Computed values

NiAs2O6 [P-31m] by r²SCAN+rVV10 → B0 186 GPa